Calculated properties

| crystal | case | functional | remark | core-level Zr 3d5/2 binding-energy shift (relative to the substrate's own line) [eV] | initial-state part of the Zr 3d5/2 shift (relative to the substrate's own line) [eV] | final-state (screening) part of the Zr 3d5/2 shift (relative to the substrate's own line) [eV] |
|---|---|---|---|---|---|---|
| bare monoclinic ZrO2(-111) | surface Zr atom (bonded to 6 O, and to I of the adsorbate; 1.3 Å below the adsorbate-free surface's top heavy atom) beside reacted HI (split into I (on Zr) and H (on O)), coverage 0.75 per nm² | r²SCAN ΔSCF on r²SCAN+rVV10 geometries | its lab check passed, but had no case like this; other products may be lower; less sure for a transition metal in a compound | -0.05 | 0.03 | -0.08 |